{"compound": "Al4PAs3", "space_group": "Amm2", "system": "neutral Al vacancy (next to 2 As and 2 P), 32-atom cell", "method": "PBE+D3(BJ)", "remark": "doubtful", "total magnetization of the cell [Bohr magnetons]": 0.437, "maximum spin magnetic moment on a single atom [Bohr magnetons]": 0.064}
{"compound": "LiGaGe", "space_group": "P63mc", "system": "(11-20) surface, 10.5 Å film", "method": "PBEsol", "remark": "doubtful", "N(E) within ~0.2 eV of EF [states/eV per atom]": 0.121}
{"compound": "MgI₂", "system": "Te_I defect in a sheet, 1 in 24", "method": "PBE", "total magnetization of the cell [Bohr magnetons]": 1, "maximum spin magnetic moment on a single atom [Bohr magnetons]": 0.328}
{"compound": "Cs₂NaInF₆", "space_group": "Fm3̄m", "system": "K_Na defect, 1 in 4", "method": "PBE", "substitution energy [eV]": 0.0}
{"compound": "WVO₄", "space_group": "Cmmm", "method": "PBE", "K0 [GPa]": 218}
{"compound": "Na₄PtO₄", "space_group": "I4/m", "method": "SevenNet-0 (machine-learned potential)", "V/N [Å³/atom]": 14}
{"compound": "anatase-type ZrO2", "space_group": "I41/amd", "system": "Nb substituting for Zr, 1 in 10", "method": "vdW-DF-C09", "remark": "doubtful: the moment doesn't fit the electron count, so bands are partly filled on this k-mesh", "total magnetization of the cell [Bohr magnetons]": 0.873, "maximum spin magnetic moment on a single atom [Bohr magnetons]": 0.514}
{"compound": "Li2AuNiO4", "space_group": "I-4m2", "system": "(100) surface, 6.5 Å film", "method": "PBE", "surface formation energy [J/m2]": 0.3}